Simulation summary

According to HSE06, the Σ53 (6-41)[11-2] symmetric tilt grain boundary in diamond-cubic Si (remark: from thin grains and few k-points, so it can be tenths of an eV off; may depend on the cell's size) has a theoretical E_gap of 1.43 eV, a topmost occupied level with respect to the bulk VBM of -0.04 eV and a lowest empty level relative to the bulk CBM of 0.25 eV.